DFT results

formula  system  theory  remark  result
hydroxylated anatase TiO2(001) surface (4.7 terminal OH/nm²)  surface Ti atom (bonded to 5 O, and to O of the adsorbate; 1.5 Å below the adsorbate-free surface's top heavy atom) beside the adsorbed product of the step O-TiBr3* + H2O → O-TiBr2(OH)* + HBr (earlier: TiBr4 binds at O-H and loses Br as HBr), θ = 0.78 nm⁻²  PBEsol ΔSCF on r2SCAN+rVV10 geometries  its lab check passed, but had no case like this; the real surface's full reconstruction is left out; the product may have lower forms; less sure, as electrons probably drifted into a level that the hole pulls down; less sure for a transition metal in a compound  Ti 2p3/2 CLS relative to the substrate component 0.06 eV
bare TiSi2 (001) substrate (C54 phase)  surface Ti atom (bonded to 8 Si, and to Cl of the adsorbate; 0.1 Å above the adsorbate-free surface's top heavy atom; one of 2 alike) beside reacted SiCl2 (split into Si (on Si and Ti) and 2 × Cl (on Ti)), θ = 0.64 nm⁻²  r2SCAN ΔSCF on r2SCAN+rVV10 geometries  its lab check passed, but had no case like this; the thin slab distorts; the surface is metastable, as it has a lower form; other products may be lower  Ti 2p3/2 CLS relative to the substrate component 0.88 eV; Ti 2p3/2 CLS in the initial-state approximation, relative to the substrate peak 1.11 eV; final-state component of the Ti 2p3/2 CLS (referenced to the substrate line) -0.23 eV